Q: What does r2SCAN+rVV10 with HSE06 band edges give for Fe_i in 2H-WS2 (remark: a lower state may be missing; less sure for a partly filled d or f shell; a charge may not be stable)?
A: The acceptor level (0/−) above Ev is 1.38 eV, the acceptor level (0/−) below Ec is 0.20 eV, the double acceptor level (−/2−) above Ev is 1.47 eV and the double acceptor level (−/2−) below Ec is 0.11 eV.

Task: estimate the r²SCAN result for the 12 non-hydroxyl O atoms (those within 4 Å of the defect) at interstitial H (charge +1; as a hydroxyl; nearest metals In at 2.4 Å, In at 2.8 Å, In at 2.8 Å, In at 2.9 Å and Ga at 3.0 Å) in a-InGaZnO (In:Ga:Zn = 4:1:1) (remark: not checked against measurements; a learned potential made the glass; without the cell's charged background, about 0.2 eV higher per unit of positive charge).
Answer: average initial-state O 1s core-level binding energy shift relative to the same atoms in the defect-free structure 0.10 eV

Task: estimate the HSE06 on r2SCAN geometries result for an O atom (bonded to 3 In; 2.95 Å from the defect) at an O vacancy (charge 0; the missing O was bonded to 3 In; nearest metals In at 1.5 Å, In at 2.0 Å, In at 2.3 Å, In at 3.4 Å and In at 3.6 Å) in In2O3 with an amorphous structure (remark: such values missed their lab check; a learned potential made the glass; it may ionize in a larger cell).
Answer: ¹⁷O quadrupole coupling C_Q (eQV_zz/h) 5.41 MHz

Task: estimate the r2SCAN on PBEsol geometries result for atomic site-swapping disorder in Al3Nb (space group I4/mmm) (D022 structure, long-range order parameter 0.50, where 1 is ordered and 0 random) (remark: a cell changed shape, which a film might not allow).
Answer: approximate percentage of the projected density of states at EF on Al atoms 20 % and approximate percentage of the projected density of states at EF on Nb atoms 80 %

Task: estimate the r²SCAN result for V_O filled by one H in low-density amorphous InGaZnO4 (mass density 5.53 g/cm³) (charge -1, with H bonded to In at 1.82 Å, and 2.70 Å from the nearest O) (remark: a learned potential made the glass; this method's wavenumbers just missed their lab check).
Answer: largest harmonic wavenumber of the hydrogen vibrations 1445 cm-1 and Bader charge of H -0.46 e

Q: What does ωB97X-D3(BJ) give for gaseous V(SH)⁺ (quartet, cation of: (sulfanyl)vanadium)?
A: The harm. freq. (mode 1/3, ascending) is 464 cm-1, the harm. freq. (mode 2/3, ascending) is 530 cm-1 and the harm. freq. (mode 3/3, ascending) is 2703 cm-1.

Q: What does DFT-LDA give for charge-compensated Gd-doped tetragonal ZrO2 (P42/nmc) with Gd on 6.25% of cation sites and vacancies on 1.56% of O sites (stress-free, one quasi-random Zr30Gd2O63 cell) (remark: not checked against measurements)?
A: The min(apc, bpc, cpc) is 5.049 angstrom, the pseudocubic lattice parameter bpc, with apc ≤ bpc ≤ cpc is 5.061 angstrom and the longest pseudocubic axis is 5.099 angstrom.

Task: estimate the r2SCAN+rVV10 result for a C atom (bonded to 2 H and 2 C) of intact adsorbed (2,4-dimethylpentadienyl)(ethylcyclopentadienyl)ruthenium on bare Ru(0001) (coverage 0.99 per nm²) (remark: partly dissociated, with a bond stretched by over 18%).
Answer: minimum bond distance r_min(C–H) 1.09 angstrom, C-H bond length (max) 1.10 angstrom, shortest C–C bond 1.50 angstrom, longest C–C bond 1.52 angstrom and vertical offset Δz from the highest non-H atom of the pre-adsorption surface 4.0 angstrom

Q: What does DFT-LDA give for monoclinic (P21/c) HfO2 with Sr on 3.12% of the cation sites and compensating vacancies on 1.56% of the O sites (clamped to the polar phase's (001) plane at 0% biaxial strain, in its own lowest orientation, one quasi-random Hf31SrO63 cell) (remark: not checked against measurements)?
A: The relative energy with respect to the ferroelectric Pca2_1 film is -30.6 meV per formula unit.

Task: estimate the transition-state theory on HSE06-D3(BJ)//r2SCAN+rVV10 with a CCSD(T) cluster correction result for the etch step (*O)SiF3 + H(g) → *OH + SiF3(g) (H• breaking the last Si-O back bond, from the O side; once the site has reacted with 2 HF) on SiO2(101) (α-cristobalite, 4.9 F/nm²) (1.63 nm² cell) (remark: this method missed its lab check on barriers; a lower path may exist; semilocal DFT tends to lower or remove radicals' barriers).
Answer: base-10 logarithm of the reaction rate in s⁻¹ per unoccupied site, starting from the gaseous reactant at 1 Torr and 25 °C -27.6, base-10 logarithm of the reaction rate in s⁻¹ per unoccupied site, starting from the gaseous reactant at 1 Torr and 250 °C -13.5 and base-10 logarithm of the reaction rate in s⁻¹ per unoccupied site, starting from the gaseous reactant at 1 Torr and 600 °C -6.0

Task: estimate the optB88-vdW//r2SCAN+rVV10 result for the reaction imidazole → N2C3H3* + H* (by N-H scission) on clean W(110) (1.13 nm² cell) (remark: not checked against measurements).
Answer: ΔE_rxn (separated reactants → adsorbed products, surface annealed) -2.53 eV

Q: What does HSE06 on r2SCAN geometries give for a Zn atom (neighbours O at 1.84, 1.87 and 2.16 Å; nearest metal Zn at 2.81 Å; 2.08 Å from the defect) at an O vacancy (charge +1; the missing O was bonded to 1 In and 3 Zn; nearest metals Zn at 1.5 Å, Zn at 2.1 Å, In at 2.5 Å, Zn at 3.5 Å and Ga at 3.6 Å) in a-InGaZnO (In:Ga:Zn = 2:1:2) (remark: a learned potential made the glass; it may ionize in a larger cell; this form is never the stable one in HSE06)?
A: The s-like net spin within the atom's PAW radius is 0.018 electrons, the α minus β p-electron population in the atom's PAW sphere is 0.029 electrons and the d spin density integrated over the atom's PAW sphere is 0.015 electrons.

Task: estimate the r2SCAN with semicore states result for a Ga atom (bonded to 5 O at 1.81 to 2.15 Å) in a-Ga-Zn-O (cation ratio Ga:Zn = 1:2) (defect-free, quenched sample 2) (remark: such values missed their lab check; a learned potential made the glass; the sign means little, as η is near 1).
Answer: C_Q(⁷¹Ga) 30.3 MHz

Task: estimate the ωB97M(2)//PBE0-D3(BJ) result for the gas-phase reaction SnCl3(NHtBu) → SnCl3 + NHtBu (remark: not checked against measurements).
Answer: bond dissociation enthalpy at 298 K 293.2 kJ mol⁻¹

Q: What does DD-PBE0 on HSE06 geometries give for N_C-H_i in diamond (C) (charge +1, spin 1/2, about C3v symmetry, nucleus: C with 4 C at 1.48 to 1.55 Å, 1.48 Å from the atom with the most spin, mean of 3 alike)?
A: The isotropic ¹³C hyperfine coupling constant is -17.2 MHz, the ¹³C anisotropic hyperfine parameter b (A∥ = a + 2b) is 2.20 MHz and the Voronoi spin population of the atom is 0.005 electrons.

Task: estimate the HSE06+rVV10 on r2SCAN+rVV10 geometries result for one Cr atom on free-standing pristine monolayer 1T-PtS2 (where it lands, in a periodic sheet of 48 atoms).
Answer: HOMO level, with the atom-side vacuum level as zero -5.06 eV and lowest unoccupied level relative to vacuum on the atom side -4.05 eV